Calculated properties

r2SCAN ΔSCF on r2SCAN+rVV10 geometries predicts that a surface Mo atom (bonded to O and 10 Mo, and to N of the adsorbate; 1.0 Å below the adsorbate-free surface's top heavy atom) beside the adsorbed product of the step SiMe3(NMe2) → SiMe3* + NMe2* on Mo(110) with one threefold-site O atom per two top-layer Mo atoms (2×1 periodicity) (adsorbate coverage of 0.89 per nm²) (remark: its lab check passed, but had no case like this; the product may have lower forms) has a Mo 3d5/2 BE (vs. E$_F$, one-point calibration to experiment) of 228.20 eV, a Mo 3d5/2 binding energy shift relative to the substrate peak of 0.30 eV, a Mo 3d5/2 XPS shift due to initial-state effects, measured from the substrate's own peak of 0.38 eV and a Mo 3d5/2 final-state shift vs. the substrate line of -0.08 eV.

DFT-PBEsol predicts that a 6-atom Ru cluster on bare monoclinic ZrO2(-111) (lowest form found, unreacted with the surface) (remark: the same calculation in r2SCAN+rVV10 missed its lab check; rests on an intact structure that is metastable against reacting with the surface) has an E$_b$/n relative to isolated adatoms (positive = attractive) of 1.77 eV and a single-atom removal energy, referenced to an isolated adatom on the surface of 2.62 eV.